First-principles data

r2SCAN+rVV10 run on Zr₂Sn₂S₃Se₅ in P3m1, neutral Sn-on-S antisite (Sn_S) (site 3 of 3), 36-atom cell (remark: doubtful: the moment doesn't fit the electron count, so bands are partly filled on this k-mesh) finished: computed occupied-unoccupied gap = 0.000 eV
LDA run on LiO (lithium peroxide) in C2/m, Li-site Mg (Mg_Li), 1 in 24 finished: computed occupied-unoccupied gap = 0.812 eV
r2SCAN run on Cd₂Hg₈S₅Se₅ in Cm, Hg-site In (In_Hg) (site 8 of 8), 1 in 16 finished: computed occupied-unoccupied gap = 0.000 eV
AM05 run on PtSSe, Se-site I (I_Se) in a sheet, 1 in 12 (remark: doubtful: a missing or small moment may come from starting with too little spin, or none) finished: computed occupied-unoccupied gap = 0.000 eV
HSE03 run on CaV2O5 in Pmmn (remark: not the ground state) finished: computed occupied-unoccupied gap = 2.783 eV, highest spin magnetic moment among all atomic sites = 1.008 μ_B
rVV10 run on WMo3S6Te2 in P-6m2 finished: computed occupied-unoccupied gap = 0.000 eV
N12 run on Ba₂FeNbO₆ (BFN) in Fm3̄m (remark: not the ground state) finished: computed occupied-unoccupied gap = 0.000 eV
LDA run on Bi₂InSb₃Te₉ in P3m1, neutral vacant Te site (Va_Te) (site 4 of 9), 45-atom cell finished: computed occupied-unoccupied gap = 0.154 eV
r2SCAN+rVV10 run on FrRbMnF₅ in Pmmm, Mn-site Ge (Ge_Mn), 1 in 4 finished: computed occupied-unoccupied gap = 0.073 eV
PBEsol run on In₁₆P₂CAs₁₃ in Amm2 finished: computed occupied-unoccupied gap = 0.000 eV
r2SCANh run on B8 barium monoxide, Ba-site Lu (Lu_Ba), 12.5% Lu finished: computed occupied-unoccupied gap = 0.000 eV
r2SCAN run on ZnPo (zinc polonide) in F4̄3m, Zn-site Ag (Ag_Zn), 1 in 16 finished: computed occupied-unoccupied gap = 0.000 eV
HSE06 run on rhombohedral UCaO₄, neutral vacant U site (Va_U), 24-atom cell finished: computed occupied-unoccupied gap = 0.000 eV, total magnetic moment per cell = 6 μ_B, highest spin magnetic moment among all atomic sites = 0.791 μ_B
DD-r2SCANH run on NaCl-type radium oxide, Ra-site La (La_Ra), 1 in 16 finished: computed occupied-unoccupied gap = 0.000 eV
PBEsol run on wurtzite-derived Zn₂PN₃, P-site Se (Se_P), 1 in 6 finished: computed occupied-unoccupied gap = 0.217 eV
DSH run on In₇AlP₈ in Fmm2, neutral P-on-In antisite (P_In) (site 1 of 3), 32-atom cell (remark: doubtful: the moment doesn't fit the electron count, so bands are partly filled on this k-mesh) finished: computed occupied-unoccupied gap = 0.000 eV, total magnetic moment per cell = 1 μ_B, highest spin magnetic moment among all atomic sites = 0.102 μ_B
HSE06+D3(BJ) run on ZrTe₅ (zirconium pentatelluride) in Cmcm, Te-site P (P_Te) (next to 4 Te and 2 Zr), 1 in 30 finished: computed occupied-unoccupied gap = 0.000 eV
HSE06 run on HgZn₃S₄ in Pm, S-site As (As_S) (site 3 of 4), 1 in 16 finished: computed occupied-unoccupied gap = 0.000 eV
HSE06 run on In₂Al₅Sb₇ in I4̄m2, neutral vacant Sb site (Va_Sb) (site 4 of 4), 28-atom cell finished: computed occupied-unoccupied gap = 0.000 eV
LDA run on Sr3GeO in Imma finished: computed occupied-unoccupied gap = 0.072 eV
DD-r2SCANH run on SrY₂O₄ (strontium yttrium oxide) in I4₁/amd, Sr-site Na (Na_Sr), 1 in 4 finished: computed occupied-unoccupied gap = 0.000 eV, total magnetic moment per cell = 1 μ_B, highest spin magnetic moment among all atomic sites = 0.119 μ_B
HSE06 run on In₅Ga₃Sb₈ in P1, Ga-site Ge (Ge_Ga) (site 3 of 3), 1 in 6 finished: computed occupied-unoccupied gap = 0.000 eV
HSE06 run on Hg₂SnSiAs₄ in I4̄, Hg-site Al (Al_Hg) (site 2 of 2), 1 in 8 finished: computed occupied-unoccupied gap = 0.000 eV
SCAN+rVV10 run on SnSi₁₀C in Pm, neutral vacant Si site (Va_Si) (site 7 of 10), 48-atom cell (remark: doubtful: the moment doesn't fit the electron count, so bands are partly filled on this k-mesh) finished: computed occupied-unoccupied gap = 0.000 eV
AM05 run on Sr6Sn2O in P21/c, neutral Sn vacancy, 36-atom cell finished: computed occupied-unoccupied gap = 0.000 eV
HSE06 run on GeSi₂ in P4̄m2, neutral vacant Si site (Va_Si) (site 2 of 5), 48-atom cell finished: computed occupied-unoccupied gap = 0.000 eV
HISS run on BaTiV2O8 in C2/m, P substituting for O (site 1 of 3), 1 in 32 finished: computed occupied-unoccupied gap = 1.166 eV, total magnetic moment per cell = 1 μ_B, highest spin magnetic moment among all atomic sites = 0.650 μ_B
HSE06 run on BaOsF₆ in R3̄m finished: computed occupied-unoccupied gap = 2.200 eV, highest spin magnetic moment among all atomic sites = 1.253 μ_B
r2SCAN+rVV10 run on cubic barium disilicide finished: computed occupied-unoccupied gap = 0.164 eV
HSE06 run on SnGeSi₁₀ in P3m1, Sn-site In (In_Sn), 1 in 4 finished: computed occupied-unoccupied gap = 0.000 eV
r2SCAN+D3(BJ) run on Sn₃GeSSe₇ in P3m1, Se-site As (As_Se) (site 6 of 7), 1 in 21 finished: computed occupied-unoccupied gap = 0.000 eV
HSE06 run on C54 RuAl₂, Ru-site Nb (Nb_Ru), 1 in 8 (remark: doubtful: the moment doesn't fit the electron count, so bands are partly filled on this k-mesh) finished: computed occupied-unoccupied gap = 0.000 eV, total magnetic moment per cell = 2.75 μ_B, highest spin magnetic moment among all atomic sites = 1.084 μ_B